Computed values

4H-silicon carbide in P6_3mc, (Sc_Si + Ga_Si) complex, 4H polytype, charge -1, spin 1/2, on the hexagonal site of Si and the quasi-cubic site of Si, about Cs symmetry, nucleus: C with 4 Si at 1.87 to 1.90 Å, 2.82 Å from the atom with the most spin, mean of 2 alike | r²SCAN on HSE06 geometries | Voronoi atomic spin population ρ: 0.054 electrons
sapphire (alumina), (La_Al + Hf_Al) complex, charge +2, spin 1/2, about C1 symmetry, nucleus: O with 4 Al at 1.85 to 1.97 Å, 2.58 Å from the atom with the most spin | hybrid DFT (HSE06) | smallest-magnitude principal value of the ¹⁷O hyperfine tensor: 1.31 MHz | ¹⁷O principal hyperfine coupling constant (middle by magnitude): 1.34 MHz | largest-magnitude principal value of the ¹⁷O hyperfine tensor: -13.0 MHz | core spin-polarisation contribution to A_iso(¹⁷O): 3.75 MHz
reactant complex of the gas-phase oxidative addition Ir(C2H4)(acac) + CH3OH → IrH(C2H4)(CH3O)(acac), singlet; acac: acetylacetonate | r²SCAN-D4//ωB97X-D3(BJ) (remark: not checked against measurements) | enthalpy relative to the separated reactants at 298 K: -124.7 kJ mol⁻¹
shorted FeCAP made of (111)-oriented Pca21 Hf0.5Zr0.5O2 and Ru(0001) electrodes, 6 cation planes thick, ordered alloy, hcp Ru strained to fit the film, abrupt single-domain model, polarization counted from cubic fluorite, with W in place of the metal of the electrode's first plane at its top interface, at the bottom electrode | RPBE on r²SCAN+rVV10 geometries (remark: the same calculation in r2SCAN+rVV10 missed its lab check; includes any change in the interface's bonding) | electron barrier change ΔΦ_n upon polarization switching (away from the electrode minus toward it): -0.26 eV
gas-phase protolysis Ru(MeCp)2 + HCOOH → Ru(HCOO)(MeCp) + MeCpH, MeCpH: 1-methylcyclopentadiene | ωB97M-V//ωB97X-D3(BJ) | Eckart transmission coefficient for the highest-energy transition state at 100 °C: 1 | Eckart transmission coefficient for the highest-energy transition state at 200 °C: 1 | Eckart transmission coefficient for the highest-energy transition state at 300 °C: 1 | Eckart transmission coefficient for the highest-energy transition state at 400 °C: 1
Si,Ti-codoped polar orthorhombic ZrO2 (Pca2₁) with 3.12% Si and 3.12% Ti on the cation sites, zero stress, single Zr30SiTiO64 SQS, homogeneous polarization switching via the tetragonal phase | DFT-LDA (remark: the same calculation in r2SCAN+rVV10 missed its lab check; the polar phase is strongly distorted; real films switch at far lower fields) | intrinsic coercive field from max. dE/dP along the path, forward switching: 11.4 MV/cm | intrinsic switching field from the maximum slope of the energy path, backward: 8.0 MV/cm
rhombohedral lanthanum aluminate, interstitial sulfur diffusion, path: the lowest for long-range travel along one line, charge +2 | DFT (r2SCAN) (remark: rough, as the host's stress is far from linear; a rival form or path lies close; an unconfirmed saddle; not checked against measurements) | pressure derivative of the migration barrier, dE_m/dP: 4.3 Å³ | strain derivative of the migration barrier for biaxial strain in the (001) plane (tensile positive): -147 meV/% | min. dE_m/dε over orientations (uniaxial stress ∥ [100], tensile ε > 0): -102 meV/% | maximum strain derivative of the migration barrier over orientations, uniaxial stress along [100] (tensile strain positive): 21 meV/%
HfOF2 in amorphous form, ligand transfer F* + SiHCl(CH3)2 → Cl* + SiHF(CH3)2, which hands Cl to a top Hf atom (originally bonded to 6 F), 1.39 nm² slab cell | ωB97M-V//r²SCAN+rVV10 (remark: not checked against measurements; one site of one small amorphous model) | energy of the lowest-energy bound state located relative to the separated reactants: -1.43 eV | reaction energy from the most strongly bound state found to the separated products: 1.30 eV
cubic diamond (carbon), (C_i + B_C) complex, charge 0, spin 1/2, about Cs symmetry, nucleus: C with 4 C at 1.49 to 1.56 Å, 2.13 Å from the atom with the most spin, mean of 2 alike | hybrid DFT (HSE06) | smallest-magnitude principal value of the ¹³C hyperfine tensor: 42.8 MHz | ¹³C hyperfine tensor eigenvalue with the second-largest absolute value: 43.6 MHz | largest-magnitude principal value of the ¹³C hyperfine tensor: 56.0 MHz | core-polarization contribution to the ¹³C isotropic hyperfine coupling constant: -2.84 MHz
Al2O3/Si(001), O atom (bonded to 3 Al at 1.80 to 1.90 Å; 1.4 Å from the defect's centre; 4.7 Å into the amorphous Al2O3 from the interface) at an O vacancy (charge +2; 4.3 Å into the amorphous Al2O3 from the interface) in a stack | PBEsol ΔSCF on HSE06 geometries (remark: atoms' shifts narrowly missed their lab check; one small model of the interface; includes a wider rearrangement of the stack; an unsure alignment) | O 1s binding energy shift relative to the average inside the defect-free amorphous Al2O3: 0.39 eV | oxygen 1s chemical shift excluding final-state screening, referred to the average photoemission line inside the amorphous Al2O3 film without the defect: 0.54 eV | final-state relaxation component of the oxygen 1s photoemission shift from the average line inside the amorphous Al2O3 before the defect is introduced: -0.15 eV
clean InAs(001)-β2(2×4), reaction Sb(CH3)3(g) → Sb(CH3)2* + CH3* (dissociative adsorption) at the two atoms of one dimer (bare As and bare As), the dimer is a top one, 2.96 nm² cell | RPBE//r²SCAN+rVV10 (remark: r2SCAN+rVV10 missed its lab check on barriers; a higher saddle may lie on the way; the saddle covers only part of the step) | transition-state energy relative to the separated reactants: 2.08 eV
bare β-Ga2O3(010), Br atom (bonded to 2 Ga of the surface) of reacted HBr (split into Br (on Ga) and H (on O)), coverage 0.73 per nm² | PBEsol ΔSCF on r²SCAN+rVV10 geometries (remark: its lab check passed, but had no case like this; the surface is metastable, as it has a lower form; other products may be lower) | Br 3d5/2 BE (vs. E_vac of the adsorbate-free surface, one-point calibration to experiment): 75.73 eV
Th substituting for Ir at the Σ9 (221)[1-10] symmetric tilt grain boundary in fcc Ir, one Th atom per 0.45 nm² of boundary, pulled along its normal at 0 K with the lateral lattice held, 76-site bicrystal 5.4 Å across at its narrowest with boundaries 13 Å apart | DFT (PBEsol) (remark: not checked against measurements) | last normal stress before it first gives way: 18.6 GPa
Si(100)-(2×1) with two H atoms per dimer, one at each end, surface Si atom (bonded to 4 Si, and to Cu of the adsorbate; 1.1 Å below the adsorbate-free surface's top heavy atom) beside the adsorbed product of the step Si-H* + Cu(acac)2 → Si-Cu(acac)* + Hacac, adsorbed at a surface density of 0.85 × 10¹⁴ per cm² | r²SCAN on r²SCAN+rVV10 geometries (remark: the product may have lower forms) | ground-state Bader charge of Si: -0.05 e | QTAIM charge of Si in the presence of the core hole, including the hole's charge: -1.35 e
Nb2N (diniobium nitride) in P-31m, antimony impurity atoms dissolved, element-rich limits at μ_i = μ_i(pure element) or where a vacancy formation energy reaches zero, other compounds neglected | optB86b-vdW on r²SCAN geometries (remark: the same calculation in r2SCAN missed its lab check; this route is in doubt) | equilibrium activation energy Q for diffusion via Nb vacancies in the Nb-rich limit, measured from its lowest-energy site: 5.65 eV | equilibrium activation energy Q for diffusion via Nb vacancies in the N-rich limit, measured from its lowest-energy site: 4.07 eV
amorphous In-Zn-O with In:Zn = 1:5, metal with a share of the trapped electrons at interstitial H (charge -1; with two electrons trapped on metals) | LAK ΔSCF on r²SCAN geometries (remark: not checked against measurements; a learned potential made the glass; without the cell's charged background, about 0.2 eV higher per unit of positive charge; most sites may ionize in a larger cell; some sites include a lasting rearrangement of the glass; most sites are probably less stable than at charge +1) | average Zn 2p binding energy shift for 30 sites occupied by Zn, with respect to the Zn average in the defect-free film: -0.05 eV | lowest shift in Zn 2p core-electron binding energy (ΔCEBE) among 30 zinc sites, measured from the zinc mean in the defect-free film: -0.59 eV | Zn 2p core-level binding energy shift relative to the Zn average in the defect-free film (maximum over 30 sites where the atom is Zn): 0.70 eV | avg. ΔBE(Zn 2p) (6 sites bonded to 2 O, vs. mean Zn BE of the defect-free film): 0.36 eV | avg. ΔBE(Zn 2p) (24 sites bonded to 3 O, vs. mean Zn BE of the defect-free film): -0.15 eV
OH⁻-induced Si–Si cleavage of SiH2(SiH3)-SiH3 in water (cluster model for Si), 1 additional explicit water molecule(s), etchant 1 mol/L, associative pathway | B3LYP-D4/C-PCM (remark: this method missed its lab check; the vibrations don't confirm a saddle; with so few waters the barrier may be far off) | free energy difference at 25 °C between the two points that fix the ωB97M-V barrier (upper minus lower): 40.5 kJ mol⁻¹
ferroelectric o-phase (Pca21) ZrO2 (001) layer between two grounded O-terminated IrO2 (100) contacts, 8 cation planes thick, rutile IrO2 strained to fit the film, single domain, polarization counted from cubic fluorite, polarized from bottom to top, with one O moved from the film's outermost layer into the electrode at the top interface, one per 80 Å², neutral cell | spin-polarized r²SCAN+rVV10 on geometries relaxed without spin (remark: the same calculation in r2SCAN+rVV10 missed its lab check; an electrode reconstructed; the film didn't stay uniform, so its phase and any polarization are only the starting ones) | net energy of relocating that O atom into the electrode: 5.91 eV
amorphous In-Ga-Zn oxide (In:Ga:Zn = 4:1:1), In atom (bonded to 6 O; 3.70 Å from the defect) at interstitial H (charge +1; as a hydroxyl; nearest metals In at 2.4 Å, In at 2.6 Å, In at 2.7 Å, Ga at 2.8 Å and Ga at 2.8 Å) | DFT (r2SCAN) (remark: not checked against measurements; a learned potential made the glass; includes a lasting rearrangement of the glass; without the cell's charged background, about 0.2 eV higher per unit of positive charge; with the core hole its sign may differ) | initial-state In 1s core-level binding energy shift relative to the In average in the defect-free film: -0.03 eV | initial-state In 1s core-level shift (CLS) from the same atom's binding energy in the pristine structure: 0.07 eV
β-phase Si3N4(0001) with surface group densities of 6.0 nm⁻² (NH2) and 6.0 nm⁻² (NH), reaction N-SiCl3* + NH2 → N-SiCl2(NH2)* + Cl (ligand's substitution by a radical; following N-H* + SiCl4 → N-SiCl3* + HCl; the grafted Si is bonded to one NH of the surface), in-plane supercell area 1.50 nm² | transition-state theory on r²SCAN+rVV10 (remark: not checked against measurements; the products lie above the transition state) | log10 r (r in s⁻¹ per free site), from the gas phase at 1 Torr and 100 °C: 0.6 | log10 r (r in s⁻¹ per free site), from the gas phase at 1 Torr and 200 °C: 0.9 | log10 r (r in s⁻¹ per free site), from the gas phase at 1 Torr and 300 °C: 1.1 | log10 r (r in s⁻¹ per free site), from the gas phase at 1 Torr and 400 °C: 1.3 | log10 k_IS→TS (k in s⁻¹, IS = start of the path) at 100 °C: 6.2 | log10 k_IS→TS (k in s⁻¹, IS = start of the path) at 200 °C: 7.3
amorphous Y2O3, one H2 molecule, at one cell's bottleneck, in a ring of 4 Y and 4 O atoms, centred 1.95 Å from the nearest atom of the undisturbed glass, closest contact H to O 1.77 Å | r²SCAN+rVV10 (remark: not checked against measurements; a learned potential made the glass; for the intact gas, which may also react with the glass) | permeation barrier (highest point on the lowest-barrier path through the glass, relative to the free gas): 0.67 eV | diffusion barrier (highest point on the lowest-barrier path through the glass, relative to the lowest-energy site): 0.68 eV | zero-point contribution to the permeation barrier: 0.16 eV
L12 Al3Sc Σ5 (310)[001] symmetric tilt boundary with Ni replacing Sc, 1.89 solute atoms/nm² | r²SCAN + Landauer transport (remark: this method missed its lab check on pure metals' clean boundaries; may not be converged) | excess specific resistance relative to the clean boundary: 0.42 fΩ m² | resistance-area product: 2.21 fΩ m² | average electron reflection coefficient: 56.1 % | Landauer G/A: 0.2538 ×10¹⁵ S/m²
hydroxylated wurtzite ZnO(0001) with 5.6 bridging OH/nm², reaction O-H* + O-Zn(OH)* → (O)2Zn* + H2O (condensation; following O-H* + ZnMe2 → O-ZnMe* + CH4 and then O-ZnMe* + H2O → O-Zn(OH)* + CH4; the grafted Zn is bonded to one O and one OH of the surface), in-plane supercell area 1.08 nm² | rev-vdW-DF2//r²SCAN+rVV10 (remark: not checked against measurements; may be largely strain; the polar slab has an unscreened field) | activation barrier: 1.02 eV | reverse barrier height with respect to the products in their adsorbed state: -0.02 eV | overall barrier height, largest energy difference between any state and a later, higher one, counting desorption: 1.89 eV
the aqueous cleavage of the Ge-Ge bond of GeH(GeH3)(OH)-GeH3 (a cluster model of germanium) by water (helped by NH3), 3 further explicit waters, etchant at 1 mol/L, associative path | r²SCAN-D4/SMD//B3LYP-D4 (remark: this method missed its lab check; the change with temperature is unreliable; ωB97M-V's barriers for Ge and SiGe are far above those from measured etch rates) | per-bond log10 TST rate (rate in s⁻¹) for 1 M etchant at T = 80 °C: -3.2